Computed values

| crystal | symmetry | case | functional | result | expt. |
|---|---|---|---|---|---|
| Y3O3TeCl | P4/nmm, no. 129 | - | r2SCAN+rVV10 | bulk modulus B 89 GPa | - |
| Zr3MoN5 | P-4 | - | r2SCAN | formation enthalpy -1.47 eV atom⁻¹ | - |
| BGGSe (BaGa2GeSe6) | P32, no. 145 | ISPIN = 1 | r2SCAN | formation enthalpy -0.98 eV atom⁻¹ | - |
| AgO | P21/c | - | derived from r2SCAN and from the RPA on the volume (on r2SCAN's orbitals) | relative shrinkage in the random-phase approximation (RPA) 0.2 % | - |
| SiB2CS2 | R3m, no. 160 | - | derived from diffusion Monte Carlo on cohesion (with LDA's fixed nodes) and from the RPA on formation and cohesion (on r2SCAN's orbitals) | cohesive-energy deficit in the random-phase approximation (RPA) 0.35 eV atom⁻¹ | - |
| CuAl2B2 | P4/mbm, no. 127 | - | PBEsol | G-modulus 72.8 GPa; modulus of elasticity 190 GPa | - |
| niobium(III) fluoride (NbF3) | Cmmm, no. 65 | - | r2SCAN | calculated density 3.76 g/cm^3; cohesive energy per atom 5.31 eV atom⁻¹ | NbF3 (Pm-3m): density = 4.02 g/cm³ |
| Be2CON2 | Cmc21, no. 36 | - | r2SCAN+rVV10 | volume per atom 6.3 Å³ per atom | - |
| BiGeS4 | P21/c, no. 14 | - | r2SCAN+rVV10 | volume per atom 24.3 Å³ per atom | - |
| Rb3UTe4 | P2/c, no. 13 | - | r2SCAN+rVV10 | magnetic moment per atom 0.00 μB/atom | - |
| PdTe4 | Pmna, no. 53 | - | r2SCAN+rVV10 | G-modulus 11 GPa; modulus of elasticity 31 GPa | - |
| K3Na2Sr3Nb4Mo4O24 | P-43m | - | r2SCAN | magnetic moment per atom 0.00 μB/atom | - |